Calculated properties

Within HSE, a (110)-oriented Ti₂FePtSb₂ surface (I4̄2d, no. 122) (6.4-Å-thick slab) is found to have a theoretical band-gap energy of 0.71 eV.
a (101̄0)-oriented GaAl₂As₃ surface (P6₃mc, no. 186) (6.9-Å-thick slab) was studied in HSE, where its theoretical band-gap energy equals 2.05 eV.
Within HSE12s, Al₄Sb₃P (Imma, no. 74) is found to have a theoretical band-gap energy of 1.24 eV.
a (101̄0)-oriented Mg₃Y₃IrPt₂ surface (P6̄2m, no. 189) (12.6-Å-thick slab) was studied in GGA-PBEsol, where its theoretical band-gap energy equals 0.00 eV.
Within HSE12, a (101)-oriented MgSc₄Ag surface (P4/mmm, no. 123) (12.6-Å-thick slab) is found to have a theoretical band-gap energy of 0.00 eV.
Within r²SCAN, a sheet of ZrSnTe2S2 is found to have a theoretical band-gap energy of 0.00 eV.
a (110)-oriented Cu₂HgGeS₂Se₂ surface (Fmm2, no. 42) (8.4-Å-thick slab) was studied in HSE, where its theoretical band-gap energy equals 0.18 eV.
A thin (001)-oriented layer of Y₅AuTe₄ (roughly 9 angstroms thick, using the ordered phase's crystallographic axes) was studied in r²SCAN, where its theoretical band-gap energy equals 0.00 eV.
MnPt2Se6 (C2/m) was studied in HSE, where its theoretical band-gap energy equals 0.00 eV.
Within GGA-PBEsol, the (11-20) surface of Cu2SnP2 (P-3m1) (3.8 Å film) is found to have a theoretical band-gap energy of 0.00 eV.
a (100)-oriented ScNi₂Al₂ surface (P4/nmm, no. 129) (3.8-Å-thick slab) was studied in HSE, where its theoretical band-gap energy equals 0.00 eV.
a (100)-oriented Sc₂Zn₂Sn surface (P4/mbm, no. 127) (10.2-Å-thick slab) was studied in r2SCAN+SOC, where its theoretical band-gap energy equals 0.00 eV.
a (110)-oriented Lu₂Zr₂O₇ surface (C2/m, no. 12) (5.4-Å-thick slab) was studied in HISS, where its theoretical band-gap energy equals 5.57 eV.
a (110)-oriented Ti₂WAl surface (P4/mmm, no. 123) (6.8-Å-thick slab) was studied in HSE, where its theoretical band-gap energy equals 0.00 eV.
Ir4Sb3AsTe4 (P1) was studied in HSE, where its theoretical band-gap energy equals 1.14 eV.
Within HSEsol+SOC, a (0001)-oriented TaSn₂ surface (P6₄22, no. 181) (12.3-Å-thick slab) is found to have a theoretical band-gap energy of 0.00 eV.
Within optB88-vdW, a (110)-oriented TiTaMoRh surface (F4̄3m, no. 216) (4.4-Å-thick slab) is found to have a theoretical band-gap energy of 0.00 eV.
The (111) surface of DyAl3 (Pm-3m) (9.7 Å film) was studied in r²SCAN, where its theoretical band-gap energy equals 0.00 eV.
Within HISS, a (010)-oriented Cd₂HgSe₂Te surface (Cm, no. 8) (4.4-Å-thick slab) is found to have a theoretical band-gap energy of 2.76 eV.
Within HSE, CaMnSb₂ (P4/nmm, no. 129) (remark: not the ground state) is found to have a theoretical band-gap energy of 0.00 eV.
a (101)-oriented ScV₂Ga₄ surface (I4/mmm, no. 139) (8.0-Å-thick slab) was studied in HSE, where its theoretical band-gap energy equals 0.00 eV.
Within HSE, the (101) surface of CuAl2Se4 (I-42m) (19.1 Å film) is found to have a theoretical band-gap energy of 0.00 eV.
PtV₂Te₆ (C2/m, no. 12) was studied in HISS, where its theoretical band-gap energy equals 0.00 eV.
a (010)-oriented SrHOBr surface (C2/m, no. 12) (6.4-Å-thick slab) was studied in HSE, where its theoretical band-gap energy equals 5.25 eV.
a (101̄0)-oriented HfNiAuAl surface (P3̄m1, no. 164) (11.0-Å-thick slab) was studied in HSE, where its theoretical band-gap energy equals 0.00 eV.
CaPb₄Se₅ (I4/m, no. 87) was studied in HSE, where its theoretical band-gap energy equals 1.47 eV.
Within HSE, Ba₇PbSi₄O₁₆ (Pm, no. 6) is found to have a theoretical band-gap energy of 5.76 eV.
BiSb₃S₃Te₃ (Pm, no. 6) was studied in HISS+SOC, where its theoretical band-gap energy equals 0.30 eV.
Within HSE, a thin (110)-oriented layer of Mg₃Ir₂Ag (ca. 11 Å thick, in the ordered crystal's own setting, outermost Ag sites occupied by Pd) is found to have a theoretical band-gap energy of 0.00 eV.
Within HSE, Sr₂AlTe₄ (P2₁/m, no. 11) is found to have a theoretical band-gap energy of 0.00 eV.
CrCoPt2 (I4/mmm) was studied in r²SCAN (remark: not the ground state), where its theoretical band-gap energy equals 0.00 eV.
Within HSEsol, a (100)-oriented BaCaZn surface (P4/nmm, no. 129) (9.6-Å-thick slab) is found to have a theoretical band-gap energy of 0.00 eV.